According to PBE, Sn₂CuAu [R3] has a V/N of 21.6 Å³ per atom.